Calculated properties

FeMnSr3O7 (Cmmm); DFT-PBEsol; enthalpy of formation: -2.35 eV/atom
Zr2MnPt9 (P4/mmm); rSCAN (remark: doubtful: it includes the strain energy of another functional's geometry); enthalpy of formation: -0.92 eV/atom
HfGeO4 (Cmmm); DFT-HSE06; enthalpy of formation: -2.66 eV/atom
GaCo6Fe5 (Cmmm); vdW-DF-cx (remark: doubtful: it includes the strain energy of another functional's geometry); enthalpy of formation: -0.09 eV/atom
Al2GaFe3 (P4/mmm); DFT (LDA); enthalpy of formation: -0.36 eV/atom
Ni4RhFe (Amm2); PET-OMat-S (machine-learned potential); enthalpy of formation: -0.04 eV/atom
MoZrSnSe6 (P3m1); optPBE-vdW (remark: doubtful: it includes the strain energy of another functional's geometry); enthalpy of formation: -0.63 eV/atom
Zr5Si4 (R-3m); DFT (LDA) (remark: doubtful: it includes the strain energy of another functional's geometry); enthalpy of formation: -0.63 eV/atom; vs observed: Zr5Si4 (P41212): formation enthalpy = -195.3 kcal/mol (298 K)
MgCu2In2S5 (Cc); DFT-PBEsol; enthalpy of formation: -0.69 eV/atom
Cd4OS3 (Pmn2_1); SevenNet-l3i5 (machine-learned potential); enthalpy of formation: -0.72 eV/atom
Ga3InAs4 (P3m1); SCAN (remark: doubtful: it includes the strain energy of another functional's geometry); enthalpy of formation: -0.33 eV/atom
MnLa2CdO6 (R3), R3 order with 43% unlike pairs; DFT-PBEsol; enthalpy of formation: -2.46 eV/atom